Simulation summary

transition-state theory on r2SCAN+rVV10 gives the reaction O-H* + WF6 → O-WF5* + HF at a full inhibitor layer of bis(dimethylamino)dimethylsilane (bound by SiMe2(NMe2)2 + H* → SiC4H12N* + C2H7N; 1.8 per nm²) on amorphous Al2O3 with 7.2×10¹⁴ OH/cm² (1.11 nm² supercell, gas pressure 10 Pa) (remark: not checked against measurements; from a constrained structure, not a true saddle; one patch of a glass that a learned potential made; the slab has a lower form; the top may be a constrained point on the way into the layer; with estimated vibrations) a log10 of net reaction events per site per second at 250 °C, disregarding competing reactions of -1.4, a log10 of net reaction events per site per second at 400 °C, disregarding competing reactions of -1.0 and a log10 of net reaction events per site per second at 550 °C, disregarding competing reactions of -0.7.
transition-state theory on rev-vdW-DF2//r2SCAN+rVV10 predicts that the reaction Ru(tmm)(CO)3 → Ru(tmm)(CO)2* + CO (Ru(tmm)(CO)3 = tricarbonyl(trimethylenemethane)ruthenium) on dried amorphous SiO2 with 1.4 × 10¹⁴ free OH/cm² and strained, exposed surface Si (1.45 nm² supercell, gas pressure 10 Pa) (remark: this method missed its lab check on sticking probabilities; a lower path may exist; one patch of a glass that a learned potential made; the slab has a lower form; with estimated vibrations) has a log10 of net reaction events per site per second at 150 °C, disregarding competing reactions of -16.8, a log10 of net reaction events per site per second at 250 °C, disregarding competing reactions of -13.8, a log10 of net reaction events per site per second at 350 °C, disregarding competing reactions of -11.8 and a log10 of net reaction events per site per second at 450 °C, disregarding competing reactions of -10.2.
transition-state theory on HSE06-D3(BJ)//r2SCAN+rVV10 predicts that the reaction O-H* + MoCl5 → O-MoCl4* + HCl at a full inhibitor layer of (dimethylamino)trimethylsilane (bound by SiMe3(NMe2) + H* → SiC3H9* + C2H7N; 2.5 per nm²), less one molecule per cell, on amorphous Si2N2O (1.7 NH2/nm², 3.4 OH/nm², 3.4 NH/nm²) (1.18 nm² supercell, gas pressure 10 Pa) (remark: not checked against measurements; an unconfirmed saddle; its edge-sharing tetrahedra may be unusually reactive; its electronic state is in doubt; one patch of a glass that a learned potential made; the slab has a lower form; with estimated vibrations) has a log10 of net reaction events per site per second at 250 °C, disregarding competing reactions of -0.7, a log10 of net reaction events per site per second at 400 °C, disregarding competing reactions of -1.3 and a log10 of net reaction events per site per second at 550 °C, disregarding competing reactions of -1.6.
transition-state theory on HSE06-D3(BJ)//r2SCAN+rVV10 gives the reaction butanal → C4H8O* (in which the surface's Si-N bond parts) on amorphous Si3N4, surface groups: 4.3 NH2/nm² + 4.3 NH/nm² (1.16 nm² supercell, gas pressure 10 Pa) (remark: r2SCAN+rVV10 missed its lab check on sticking probabilities; its edge-sharing tetrahedra may be unusually reactive; one patch of a glass that a learned potential made; the product can fall back, so it assumes a further step that takes 1 s; the slab has a lower form) a log10 of net reaction events per site per second at 150 °C, disregarding competing reactions of -3.5, a log10 of net reaction events per site per second at 250 °C, disregarding competing reactions of -3.1, a log10 of net reaction events per site per second at 350 °C, disregarding competing reactions of -3.0 and a log10 of net reaction events per site per second at 450 °C, disregarding competing reactions of -4.1.
transition-state theory on r2SCAN+rVV10 gives the reaction MoCl5 → MoCl4* + Cl* at a full inhibitor layer of pyridine (bound by pyridine → pyridine*; 2.5 per nm²), less one molecule per cell, on bare Ru(0001) (1.57 nm² cell, gas at 10 Pa) (remark: not checked against measurements; the product can fall back, so it assumes a further step that takes 1 s; with estimated vibrations) a log10 of net reaction events per site per second at 250 °C, disregarding competing reactions of 3.5, a log10 of net reaction events per site per second at 400 °C, disregarding competing reactions of 2.9 and a log10 of net reaction events per site per second at 550 °C, disregarding competing reactions of 2.5.
transition-state theory on rev-vdW-DF2//r2SCAN+rVV10 predicts that the reaction Mo(NtBu)2(NMe2)2 → Mo(NtBu)(NMe2)2* + NtBu* (Mo(NtBu)2(NMe2)2 = bis(tert-butylimido)bis(dimethylamido)molybdenum) at a full inhibitor layer of butanal (bound by butanal → C4H7O* + ½ H2; 4.0 per nm²) on bare W(110) surface (1.48 nm² supercell, gas pressure 10 Pa) (remark: not checked against measurements; from a constrained structure, not a true saddle; its electronic state is in doubt; the final products' energy is unknown; with estimated vibrations) has a log10 of net reaction events per site per second at 150 °C, disregarding competing reactions of -81.1, a log10 of net reaction events per site per second at 250 °C, disregarding competing reactions of -66.9 and a log10 of net reaction events per site per second at 350 °C, disregarding competing reactions of -57.2.
transition-state theory on r2SCAN+rVV10 predicts that the reaction MoOCl4 → MoOCl3* + Cl* at a full inhibitor layer of bis(dimethylamino)dimethylsilane (bound by SiMe2(NMe2)2 → SiC4H12N* + C2H6N*; 1.1 per nm²) on TiN(100) (clean surface) (1.78 nm² supercell, gas pressure 10 Pa) (remark: not checked against measurements; the product can fall back, so it assumes a further step that takes 1 s; with estimated vibrations) has a log10 of net reaction events per site per second at 250 °C, disregarding competing reactions of -8.8, a log10 of net reaction events per site per second at 400 °C, disregarding competing reactions of -6.7 and a log10 of net reaction events per site per second at 550 °C, disregarding competing reactions of -5.4.
transition-state theory on r2SCAN+rVV10 predicts that the reaction O-H* + Hf(MeCp)2Me2 → O-Hf(MeCp)2Me* + CH4 (Hf(MeCp)2Me2 = dimethylbis(methylcyclopentadienyl)hafnium) at a full inhibitor layer of butanethiol (bound by BuSH + OH* → C4H9S* + H2O; 3.3 per nm²), less one molecule per cell, on amorphous HfO2 with 6.7×10¹⁴ OH/cm² (1.19 nm² supercell, gas pressure 10 Pa) (remark: not checked against measurements; one patch of a glass that a learned potential made; with estimated vibrations) has a log10 of net reaction events per site per second at 150 °C, disregarding competing reactions of 2.5, a log10 of net reaction events per site per second at 250 °C, disregarding competing reactions of 1.5 and a log10 of net reaction events per site per second at 350 °C, disregarding competing reactions of 0.8.
transition-state theory on r2SCAN+rVV10 gives the reaction Mo(cht)(CO)3 → Mo(cht)(CO)3* (between the inhibitors; Mo(cht)(CO)3 = tricarbonyl(cycloheptatriene)molybdenum) at a full inhibitor layer of (dimethylamino)trimethylsilane (bound by SiMe3(NMe2) → SiC5H14N* + ½ H2; 2.0 per nm²) on bare Mo(110) surface (1.54 nm² supercell, gas pressure 10 Pa) (remark: not checked against measurements; from a constrained structure, not a true saddle; the inhibitors move aside, over an unknown barrier; the top may be a constrained point on the way into the layer; with estimated vibrations) a log10 of net reaction events per site per second at 150 °C, disregarding competing reactions of 0.0, a log10 of net reaction events per site per second at 250 °C, disregarding competing reactions of -0.8 and a log10 of net reaction events per site per second at 350 °C, disregarding competing reactions of -1.3.